| crystal | theory | remark | E_form using CH₄ gas and H₂ gas as references [eV] |
|---|---|---|---|
| CHCCHC adsorbed on the Ru(10-15) surface | RPBE//rev-vdW-DF2 | the same calculation in rev-vdW-DF2 missed its lab check | 5.11 |